With LAK on r2SCAN geometries, we obtain for an In atom (bonded to 5 O and 1 H; to 6 O without the defect; 2.16 Å from the defect) at an O vacancy holding one H (charge +1; as H on metal; the missing O was bonded to 1 In, 1 Ga and 1 Zn; nearest metals Zn at 1.9 Å, Ga at 2.0 Å, In at 2.2 Å, Ga at 2.6 Å and Ga at 2.9 Å) in InGaZnO<sub>4</sub> in the amorphous state (remark: such values missed their lab check, which had only other elements; a learned potential made the glass) a ¹¹⁵In quadrupolar coupling constant C_Q of 298 MHz.

Calculations on an In atom (neighbours O at 2.06, 2.08, 2.08, 2.19 and 2.52 Å; nearest metal In at 3.01 Å; 2.3 Å from the defect) at an O vacancy (charge +2; the missing O was bonded to 1 In and 3 Zn; nearest metals Zn at 2.2 Å, In at 2.3 Å, Zn at 2.5 Å, Zn at 2.5 Å and Zn at 3.4 Å) in amorphous In-Ga-Zn-O (In:Ga:Zn = 3:1:2) with DFT-r2SCAN (remark: such values missed their lab check, which had only other elements; a learned potential made the glass) yield a ¹¹⁵In quadrupolar coupling constant C_Q of 362 MHz and an EFG asymmetry parameter η of 0.70.

Calculations on an In atom (bonded to 6 O at 2.10 to 2.32 Å) (the lower in coupling of 2 such) in amorphous In-Ga-Zn oxide (In:Ga:Zn = 10:1:1) (defect-free, quenched sample 2) with DFT-r2SCAN (remark: such values missed their lab check, which had only other elements; a learned potential made the glass) yield a ¹¹⁵In quadrupolar coupling constant C_Q of -162 MHz and an EFG asymmetry parameter η of 0.57.

With DFT-r2SCAN, we obtain for an In atom (bonded to 5 O; 3.51 Å from the defect) at an O vacancy holding one H (charge +1; as H on metal; the missing O was bonded to 2 In and 1 Zn; nearest metals In at 2.0 Å, Zn at 2.1 Å, In at 2.1 Å, Ga at 3.5 Å and In at 3.5 Å) in amorphous In-Ga-Zn-O (In:Ga:Zn = 4:2:3) (remark: such values missed their lab check, which had only other elements; a learned potential made the glass) a ¹¹⁵In quadrupolar coupling constant C_Q of 279 MHz and an EFG asymmetry parameter η of 0.67.

Calculations on an In atom (neighbours O at 2.00, 2.01, 2.13, 2.14 and 2.55 Å; nearest metal Ga at 3.24 Å; 3.0 Å from the defect) at an O vacancy (charge +2; the missing O was bonded to 4 In; nearest metals In at 2.3 Å, In at 2.3 Å, In at 2.5 Å, In at 3.0 Å and In at 3.2 Å) in a-In-Ga-O (cation ratio In:Ga = 3:1) with DFT-r2SCAN (remark: such values missed their lab check, which had only other elements; a learned potential made the glass; includes a lasting rearrangement of the glass) yield a ¹¹⁵In quadrupolar coupling constant C_Q of -412 MHz and an EFG asymmetry parameter η of 0.37.

With DFT-r2SCAN, we obtain for an In atom (bonded to 4 O; to 5 O without the defect; 3.36 Å from the defect) at an O vacancy (charge +2; the missing O was bonded to 1 In, 1 Ga and 1 Zn; nearest metals In at 2.4 Å, Zn at 2.4 Å, Ga at 3.2 Å, Ga at 3.3 Å and In at 3.4 Å) in amorphous In-Ga-Zn oxide (In:Ga:Zn = 1:3:2) (remark: such values missed their lab check, which had only other elements; a learned potential made the glass; includes a lasting rearrangement of the glass) a ¹¹⁵In quadrupolar coupling constant C_Q of -264 MHz and an EFG asymmetry parameter η of 0.75.